r2SCAN+rVV10 predicts that cubic PtSbTe in P2$_{1}$3, #198 has a formation energy of -0.43 eV per atom.
r2SCAN gives orthorhombic LaNiGa$_{2}$ in Cmcm, #63 a formation energy of -0.66 eV per atom.
r2SCAN predicts that CsTa2WTeSe3S2 in Cm has a formation energy of -1.01 eV per atom.
r2SCAN+rVV10 gives rhombohedral K$_{2}$Bi(BO$_{3}$)(CO$_{3}$) in R$\bar{3}$m, #166 a formation energy of -1.96 eV per atom.
HSE06 gives rhombohedral CuTaO$_{3}$ in R$\bar{3}$c, #167 a formation energy of -2.13 eV per atom.
r2SCAN+rVV10 gives HgSiTe2 in I4/mcm a formation energy of -0.01 eV per atom.
r2SCAN gives Li3Zr16Zn29 in R32 a formation energy of -0.33 eV per atom.
r2SCAN gives Ca12IrPb4 in Im-3m a formation energy of -0.43 eV per atom.
r2SCAN predicts that monoclinic NaAg$_{2}$MgZnGa$_{3}$S$_{8}$ in P2, #3 has a formation energy of -0.89 eV per atom.
r2SCAN+rVV10 predicts that orthorhombic ordered BeTe$_{0.5}$Se$_{0.5}$ in Pca2$_{1}$, #29 has a formation energy of -0.67 eV per atom.
r2SCAN predicts that BaNi5Ge3 in Cmcm has a formation energy of -0.40 eV per atom.
r2SCAN gives full-Heusler Co$_{2}$TaSi a formation energy of -0.36 eV per atom.